Calculated properties

When BrF<sub>5</sub> [Cmc2<sub>1</sub>, #36] is calculated with PBEsol+D3(BJ), the theoretical band gap is 2.45 eV. We ran r2SCAN+rVV10 on ZrV<sub>4</sub>W [F-43m, #216] (at 9 GPa) and found that its theoretical band gap is 0.00 eV. We ran HSE06+D3(BJ) on cinnabar (HgS) (-1.5% biaxial strain in the (10-10) plane) and found that its theoretical band gap is 2.17 eV. In experiments on unstrained HgS (cinnabar (alpha), P3121), the band gap is 2.1 eV (direct). When GaB2NAs2 [P3m1] (at 6 GPa) is calculated with r2SCAN+rVV10, the theoretical band gap is 0.36 eV. We ran HSE on Na<sub>2</sub>CuAsSe<sub>4</sub> [I-42m, #121] and found that its theoretical band gap is 1.04 eV. When LiNiBr<sub>4</sub> [I-4, #82] is calculated with HSE, the theoretical band gap is 2.19 eV. When LiSrCuClF<sub>5</sub> [P1, #1] is calculated with HISS, the theoretical band gap is 3.23 eV. We ran HSE on LaZrSi3 [P63/mmc] and found that its theoretical band gap is 0.00 eV. When InGaSe<sub>2</sub>I<sub>2</sub> [Cm, #8] (-1.5% biaxial strain in the (010) plane) is calculated with LDA, the theoretical band gap is 0.93 eV. When SbN<sub>9</sub> [R-3, #148] (at 2 GPa) is calculated with evGW@r2SCAN, the theoretical band gap is 4.87 eV. When Ga<sub>2</sub>Al<sub>2</sub>TeS<sub>3</sub>Se<sub>2</sub> [P1, #1] is calculated with LDA, the theoretical band gap is 1.56 eV. When NbMoS3Se [P3m1] is calculated with HSEsol, the theoretical band gap is 0.00 eV. When wakefieldite (YVO<sub>4</sub>) is calculated with HSE, the theoretical band gap is 4.44 eV. In the lab, it shows a band gap of 3.8 eV. We ran evGW0@r2SCAN on Ga2TeS [P-3m1] (+6.75% shear strain between [1-100] and [0001]) and found that its theoretical band gap is 1.77 eV. When Ag5Al [P4/mmm] (at 6 GPa) is calculated with HSE, the theoretical band gap is 0.00 eV. We ran HSE on ZnHfO<sub>3</sub> [R3c, #161] and found that its theoretical band gap is 5.34 eV. We ran HSE on InGaAl2P4 [P3m1] and found that its theoretical band gap is 1.97 eV. When Ti<sub>4</sub>NiZn [P4/mmm, #123] is calculated with HSE, the theoretical band gap is 0.00 eV. When InB<sub>3</sub>P<sub>2</sub>Sb<sub>2</sub> [Cmm2, #35] is calculated with HSE, the theoretical band gap is 0.00 eV. We ran r2SCAN+SOC on TaNi<sub>5</sub> [P-62m, #189] (-4.5% uniaxial strain along [0001], other dimensions held) and found that its theoretical band gap is 0.00 eV. We ran HSE on Pd5Au2Cu [I4/mmm] and found that its theoretical band gap is 0.00 eV. We ran r²SCAN on PdIn [Pm-3m] (-1.6% uniaxial strain along [110]) and found that its theoretical band gap is 0.00 eV. As measured, unstrained PdIn (B2, Pm-3m) has a band gap of 0 eV (a metal, no gap). When VBr<sub>2</sub> [P-3m1, #164] is calculated with DD-r2SCANH, the theoretical band gap is 4.57 eV. When Mg<sub>2</sub>LaS<sub>3</sub> [P-3m1, #164] is calculated with GGA-PBEsol, the theoretical band gap is 0.00 eV. We ran HSE on TaVSn<sub>2</sub> [I4mm, #107] and found that its theoretical band gap is 0.00 eV. When BaWO<sub>4</sub> [P2<sub>1</sub>/m, #11] is calculated with Hartree-Fock, the theoretical band gap is 11.76 eV. We ran PBEsol0 on MgCd<sub>4</sub>SSe<sub>4</sub> [R3m, #160] (on the lattice of MgZn4SSe4) and found that its theoretical band gap is 2.78 eV. We ran HISS on Pd5Cu [P4/mmm] and found that its theoretical band gap is 0.00 eV. We ran HSE on hexagonal La2O3 [P-3m1] (+1.5% uniaxial strain along [1-100]) and found that its theoretical band gap is 5.21 eV. In experiments on unstrained La2O3 (P-3m1), the band gap is 6.0 eV (indirect, approximate). We ran GGA-PBEsol on Al<sub>2</sub>PSb [Pmc2<sub>1</sub>, #26] (at 4 GPa) and found that its theoretical band gap is 0.73 eV. We ran LDA on YIn2AlN4 [I-4] and found that its theoretical band gap is 1.30 eV. When γ-CsPbI<sub>3</sub> [Pnma, #62] (-1% biaxial strain in the (001) plane) is calculated with DD-RSH-CAM, the theoretical band gap is 3.81 eV.